formula	symmetry	method	magnitude of CQ(Mg) [MHz]	max. NQR freq. (Mg) [MHz]
Ca4MgPd3 intermetallic	I4/mcm, tetragonal	DFT-r2SCAN	1.62	0.486